Calculated properties

- pseudomorphic Si0.5Ge0.5 on Si(001), Si atom (bonded to 3 Si at 2.35 to 2.48 Å; 2.1 Å from the defect's centre; 2.4 Å into the Si from the interface) at a Si vacancy (charge 0; 3.4 Å into the Si from the interface) in a stack: r²SCAN ΔSCF on HSE06 geometries (remark: atoms' shifts narrowly missed their lab check; one small model of the interface; the frozen core made Si's shifts 12% too large in test molecules; includes this model's interface dipole) Si 2p XPS chemical shift relative to the average binding energy inside defect-free Si0.5Ge0.5 -0.13 eV
- amorphous ternary oxide containing indium and gallium in a mole ratio of 3 to 1, Ga atom (neighbours O at 1.82, 1.86 and 1.87 Å; H at 1.55 Å; nearest metal Ga at 3.03 Å; 1.55 Å from the defect) at an O vacancy holding two H (charge 0; as two H on metals; the missing O was bonded to 2 In and 2 Ga; nearest metals Ga at 1.8 Å, In at 2.3 Å, Ga at 2.5 Å, In at 2.6 Å and Ga at 3.5 Å): LAK on r²SCAN geometries (remark: such values missed their lab check; a learned potential made the glass; the sign means little, as η is near 1) quadrupole interaction constant C_Q of the ⁷¹Ga nucleus 19.9 MHz, η_Q 0.93
- α-cristobalite SiO2(101) surface with 4.9 single silanol groups per nm², band of the symmetric Si-Cl stretch of Cl bonded to Si (one mode per cell) at the reacting site after the step O-SiMe3* + SiCl4 → O-SiCl3* + SiMe3Cl (earlier: SiMe3(NMe2) binds at O-H and loses NMe2 as HNMe2), cell area 1.6 nm²: HSE06-D3(BJ) (remark: not checked against measurements; the product may have lower forms; less sure, as it couples to atoms that were held) IR intensity per cell with the field normal to the surface 32 km/mol
- α-Al2O3 (R-3c), zirconium–calcium defect pair (Zr_Al–Ca_Al), charge -1, spin 1/2, about C3 symmetry, nucleus: Al with 6 O at 1.81 to 2.00 Å, 2.89 Å from the atom with the most spin, mean of 3 alike: HSE06 quadrupole coupling constant C_Q(²⁷Al) 4.65 MHz, quadrupolar asymmetry parameter η_Q 0.81, local spin population from Voronoi analysis 0.002 electrons, s-projected spin magnetization within the atom's PAW sphere 0.001 electrons, atomic d spin population ρ_d (PAW sphere) 0.001 electrons
- orthorhombic Pca2_1 Hf0.5Zr0.5O2 with Gd and Ti on 6.25% and 3.12% of the cation sites and compensating V_O on 1.56% of the O sites, mechanically free, single Zr15Hf14Gd2TiO63 SQS, monodomain, long axis as 1, polarization as 3, sign of P taken from the fluorite reference: r2SCAN (remark: not checked against measurements; uncertain, as one strain is very soft; functionals disagree widely) piezoelectric coefficient d33 -1.2 pm/V
- monoclinic HfO2 (P21/c), indium–carbon defect pair (In_Hf–C_O), charge 0, spin 1/2, on the O site with 3 Hf at a mean 2.08 Å, about C1 symmetry, nucleus: C with 1 O at 1.45 Å, 1 In at 2.10 Å and 1 Hf at 2.24 Å, part of the defect and with the most spin: PBEsol on HSE06 geometries isotropic ¹³C hyperfine coupling constant 76.6 MHz, anisotropic ¹³C HFC A_aniso (A∥ = A_iso + 2A_aniso) 62.1 MHz, local spin population from Voronoi analysis 0.698 electrons
- Al3Pt2 (P-3m1), free-standing (10-10) nanofilm (thickness 1.9 nm), atomic layers: 16, termination: Al on both faces: PBEsol on rescaled r²SCAN geometries (remark: not checked against measurements) formation energy per atom relative to the bulk compound at 0 K (chemical potential of excess atoms taken from aluminum metal) 0.149 eV atom⁻¹, surface energy per nominal area at 0 K (excess atoms referenced to Al metal) 1.42 J/m^2
- wurtzite AlN (P63mc), sulfur–sulfur defect pair (S_N–S_N), charge -1, spin 1/2, about Cs symmetry, nucleus: Al with 3 N at 1.89 to 1.90 Å and 1 S at 2.25 Å, with the most spin: r²SCAN on HSE06 geometries quadrupole coupling constant C_Q(²⁷Al) 2.21 MHz, local spin population from Voronoi analysis 0.295 electrons
- Ni (Fm-3m), migration of the Pd_Ni–V_Ni pair, path: the lowest for long-range travel: PBEsol migration energy barrier 1.16 eV
- Si0.5Ge0.5(100)-(2×1), with one H on each dimer atom, Zn atom (in C2H5Zn; bonded to C, and to Si of the surface) of the adsorbed product of the step Si-H* + ZnEt2 → Si-ZnEt* + C2H6, coverage 0.82 per nm²: r²SCAN on r²SCAN+rVV10 geometries (remark: one random arrangement of the alloy; the product may have lower forms) ground-state Bader charge of Zn 0.49 e, Bader charge of Zn with the core hole (hole charge included) 0.80 e, gain in QTAIM electron population of the adsorbate due to the core hole (exaggerates the charge transfer) 0.55
- slab of Si(100)-(2×1) with each dimer atom capped by one H and HF subsequently added at an areal density of 2.5 nm⁻², recoil ejection of H from the surface, PKA: H with 1 H–Si bond to the surface, depth from topmost atom: 0.31 Å, direction: outward normal, cell: 1.18 nm², temperature: 0 K: r2SCAN (remark: this method missed its lab check on differences between elements' cohesive energies) energy required to fully detach neutral H without re-optimisation of any atomic positions 3.51 eV
- the sublimation 1/4 Zn4(C7H14NO2)4(Me)4(s) → ZnC8H17NO2(g) (C7H14NO2 has SMILES CC(C)N(C(=O)[O-])C(C)C), molecular crystal, space group P41, 4 formula units per primitive cell: r²SCAN+rVV10//rev-vdW-DF2 (remark: the same calculation in rev-vdW-DF2 missed its lab check on differences between like compounds) static sublimation energy without vibrational contributions 148.3 kJ/mol, latent heat of sublimation at 298 K, estimated by subtracting 2RT from the static energy 143.3 kJ/mol
- a free-standing (101) film of 8 cation layers cut from polar orthorhombic (Pca21) ZrO2, polar axis c, 1×2 cell, with 1 × (OH⁻ added on the positive face and H⁺ added on the negative face) per 74 Å² cell: r²SCAN+rVV10 (remark: not checked against measurements; includes the effect of the field from its faces' net charge; the bare film is only metastable) E_ads per charge pair put on the faces of the bare film by taking up H2O (negative if favourable) -3.809 eV
- Si substituting for Hf near the a-HfO2/a-In3GaZn2O8 interface, 2.5 Å from interface 1 in a-HfO2, coordinated by 8 O: TASK (remark: one site in one model; one charge is only metastable; the glass itself may hold the carrier; not converged with the cell's size; the same calculation in HSE06 missed its lab check) E_t − E_v (+1/0), a-In3GaZn2O8 -0.19 eV
- Al(CH3)Cl on the Al/Rh-terminated (110) surface of RhAl at an initial Al(CH3) coverage of 5.9 nm⁻², surface cell area 1.01 nm²: rev-vdW-DF2 net atoms-in-molecules (AIM) charge of the adsorbate 0.44 e, work-function difference between the surface with and without the adsorbate 0.24 eV, highest unscaled harmonic adsorbate frequency ω_max 2998 cm⁻¹
- diamond-cubic Ge, hydrogen–sulfur defect pair (H_i–S_Ge), at the experimental lattice parameters, charge state +1, C_3v symmetry: r2SCAN (remark: the cell may be too small) bond length r(H–Ge) at the defect centre (64-site cell, one-point Brillouin-zone sampling) 1.522 angstrom, bond length r(S–H) at the defect centre (64-site cell, one-point Brillouin-zone sampling) 2.143 angstrom, net μ_spin 0 μB